{"formula": "sodium thiosulfate", "sg": "P21/c", "xc": "r2SCAN shifted to the HSE06 gap", "refractive index at 589 nm in a direction 24° from the a axis": 1.65, "refractive index along the b axis at 589 nm": 1.71, "589 nm refractive index for polarization 18° off the c-axis": 1.75}
{"formula": "Ba2CdS2F2", "sg": "P-4m2", "xc": "r2SCAN shifted to the HSE06 gap", "index of refraction at 589 nm for light polarized perpendicular to the c-axis": 2.14, "refractive index along the c axis at 589 nm": 2.08}
{"formula": "Cs2LaGdO4", "sg": "P-3m1", "xc": "r2SCAN shifted to the HSE06 gap", "index of refraction at 589 nm for light polarized perpendicular to the c-axis": 1.99, "refractive index along the c axis at 589 nm": 1.94}
{"formula": "AcAl(PO4)2", "sg": "C2/m", "xc": "r2SCAN shifted to the HSE06 gap", "refractive index at 589 nm in a direction 10° from the a axis": 1.67, "refractive index along the b axis at 589 nm": 1.68, "589 nm refractive index for polarization 15° off the c-axis": 1.71}
{"formula": "C13H16FN5O2S2", "sg": "P-1", "xc": "r2SCAN+rVV10 shifted to the HSE06 gap", "589 nm refractive index for polarization 17° off the c-axis": 1.70, "refractive index at 589 nm in a direction 39° from the a axis": 1.80, "589 nm refractive index along an indicatrix axis inclined at 18° to b": 1.98}
{"formula": "CdAu2I4", "sg": "I-4", "xc": "r2SCAN+rVV10 shifted to the HSE06 gap", "index of refraction at 589 nm for light polarized perpendicular to the c-axis": 2.66, "refractive index along the c axis at 589 nm": 2.69}
{"formula": "Gd2Zn(SO4)2(TeO3)2", "sg": "P-1", "xc": "r2SCAN shifted to the HSE06 gap", "589 nm refractive index for polarization 31° off the c-axis": 1.78, "589 nm refractive index along an indicatrix axis inclined at 55° to b": 1.84, "refractive index at 589 nm in a direction 21° from the a axis": 1.86}
{"formula": "CaHf(PO4)2", "sg": "C2/m", "xc": "r2SCAN shifted to the HSE06 gap", "refractive index along the b axis at 589 nm": 1.67, "refractive index at 589 nm in a direction 40° from the a axis": 1.70, "589 nm refractive index for polarization 41° off the c-axis": 1.72}
{"formula": "AgP3O8", "sg": "C2/m", "xc": "r2SCAN shifted to the HSE06 gap", "refractive index along the b axis at 589 nm": 1.66, "refractive index at 589 nm in a direction 27° from the a axis": 1.67, "589 nm refractive index for polarization 30° off the c-axis": 1.71}
{"formula": "WP4O12", "sg": "C2/c", "xc": "r2SCAN+U shifted to the HSE06 gap", "589 nm refractive index for polarization 50° off the c-axis": 1.68, "refractive index along the b axis at 589 nm": 1.71, "refractive index at 589 nm in a direction 24° from the a axis": 1.75}
{"formula": "CsPrS2", "sg": "R-3m", "xc": "r2SCAN+rVV10 shifted to the HSE06 gap", "index of refraction at 589 nm for light polarized perpendicular to the c-axis": 2.31, "refractive index along the c axis at 589 nm": 2.22}
{"formula": "Ca2Y3Si3O13", "sg": "P63/m", "xc": "r2SCAN shifted to the HSE06 gap", "index of refraction at 589 nm for light polarized perpendicular to the c-axis": 1.90, "refractive index along the c axis at 589 nm": 1.80}
{"formula": "C5H17N2NaO11P2", "sg": "P-1", "xc": "r2SCAN+rVV10 shifted to the HSE06 gap", "589 nm refractive index along an indicatrix axis inclined at 18° to b": 1.54, "589 nm refractive index for polarization 25° off the c-axis": 1.64, "refractive index at 589 nm in a direction 31° from the a axis": 1.65}
{"formula": "SmHoO2Se", "sg": "P21/m", "xc": "r2SCAN shifted to the HSE06 gap", "refractive index n at 589 nm for polarisation normal to (100)": 2.23, "refractive index along the b axis at 589 nm": 2.29, "refractive index along the c axis at 589 nm": 2.39}
{"formula": "KIn(SeO3)2", "sg": "Pnma", "xc": "r2SCAN shifted to the HSE06 gap", "refractive index at 589 nm for light polarized along a": 1.78, "refractive index along the b axis at 589 nm": 1.89, "refractive index along the c axis at 589 nm": 1.84}
{"formula": "LaAgOTe", "sg": "P4/nmm", "xc": "r2SCAN shifted to the HSE06 gap", "index of refraction at 589 nm for light polarized perpendicular to the c-axis": 2.98, "refractive index along the c axis at 589 nm": 3.03}
{"formula": "Mn4SiO7", "sg": "P63", "observed": "Mn4SiO7 (welinite): refractive index 1.864 (at 589 nm, in the basal plane), refractive index 1.88 (at 589 nm, along c)", "xc": "r2SCAN+U shifted to the HSE06 gap", "index of refraction at 589 nm for light polarized perpendicular to the c-axis": 2.45, "refractive index along the c axis at 589 nm": 2.91}
{"formula": "C19H16N2O4", "sg": "P1", "xc": "r2SCAN+rVV10 shifted to the HSE06 gap", "principal refractive index at 589 nm (axis close to the bc-plane normal)": 1.59, "589 nm refractive index along an indicatrix axis inclined at 10° to b": 1.89, "589 nm refractive index for polarization 30° off the c-axis": 2.37}
{"formula": "Cs2CrRhS4", "sg": "C2/c", "xc": "r2SCAN+rVV10 shifted to the HSE06 gap", "589 nm refractive index for polarization 18° off the c-axis": 2.20, "refractive index at 589 nm in a direction 46° from the a axis": 2.41, "589 nm refractive index along an indicatrix axis inclined at 8° to b": 3.89}
{"formula": "Cs2NbOCl5", "sg": "I4mm", "xc": "r2SCAN+rVV10 shifted to the HSE06 gap", "index of refraction at 589 nm for light polarized perpendicular to the c-axis": 1.87, "refractive index along the c axis at 589 nm": 1.82}
{"formula": "ThHfFe2H6", "sg": "R-3m", "xc": "r2SCAN shifted to the HSE06 gap", "index of refraction at 589 nm for light polarized perpendicular to the c-axis": 4.77, "refractive index along the c axis at 589 nm": 4.83}
{"formula": "ordered PtTe0.5Se1.5", "sg": "C2/m", "xc": "r2SCAN+rVV10 shifted to the HSE06 gap", "principal refractive index at 589 nm (axis close to the bc-plane normal)": 3.14, "refractive index along the b axis at 589 nm": 4.94, "589 nm refractive index for polarization 6° off the c-axis": 4.96}
{"formula": "LaCr4Am3O12", "sg": "Pm", "xc": "r2SCAN+U shifted to the HSE06 gap", "589 nm refractive index for polarization 36° off the c-axis": 2.30, "refractive index at 589 nm in a direction 37° from the a axis": 2.33, "589 nm refractive index along an indicatrix axis inclined at 11° to b": 2.38}
{"formula": "Ba2NbSbO6", "sg": "Pmmn", "xc": "r2SCAN shifted to the HSE06 gap", "refractive index at 589 nm for light polarized along a": 2.23, "refractive index along the b axis at 589 nm": 2.32, "refractive index along the c axis at 589 nm": 2.11}
{"formula": "Y4MnOSe6", "sg": "P63mc", "xc": "r2SCAN shifted to the HSE06 gap", "index of refraction at 589 nm for light polarized perpendicular to the c-axis": 2.88, "refractive index along the c axis at 589 nm": 2.95}
{"formula": "CoGa2TiO6", "sg": "R3", "xc": "r2SCAN+U shifted to the HSE06 gap", "index of refraction at 589 nm for light polarized perpendicular to the c-axis": 2.22, "refractive index along the c axis at 589 nm": 2.15}
{"formula": "Fr2Mg3F8", "sg": "C2/m", "xc": "r2SCAN shifted to the HSE06 gap+SOC", "principal refractive index at 589 nm (axis close to the bc-plane normal)": 1.46, "589 nm refractive index for polarization 4° off the c-axis": 1.48, "refractive index along the b axis at 589 nm": 1.48}
{"formula": "manganese(III) fluoride", "sg": "P321", "xc": "r2SCAN+U shifted to the HSE06 gap", "index of refraction at 589 nm for light polarized perpendicular to the c-axis": 1.83, "refractive index along the c axis at 589 nm": 1.92}
{"formula": "Ba3Ti4O9", "sg": "C2", "xc": "r2SCAN+U shifted to the HSE06 gap", "refractive index along the b axis at 589 nm": 2.85, "refractive index at 589 nm in a direction 41° from the a axis": 3.08, "589 nm refractive index for polarization 19° off the c-axis": 3.45}
{"formula": "Al(OH)2At·2H2O", "sg": "C2/c", "xc": "r2SCAN+rVV10 shifted to the HSE06 gap", "refractive index along the b axis at 589 nm": 1.74, "589 nm refractive index for polarization 5° off the c-axis": 1.74, "principal refractive index at 589 nm (axis close to the bc-plane normal)": 1.80}
{"formula": "ZnPdTeO6", "sg": "P-31c", "xc": "r2SCAN shifted to the HSE06 gap", "index of refraction at 589 nm for light polarized perpendicular to the c-axis": 2.55, "refractive index along the c axis at 589 nm": 2.25}
{"formula": "Ba2NdBiO6", "sg": "C2/m", "xc": "r2SCAN shifted to the HSE06 gap", "refractive index along the b axis at 589 nm": 2.08, "principal refractive index at 589 nm (axis close to the bc-plane normal)": 2.09, "589 nm refractive index for polarization 7° off the c-axis": 2.11}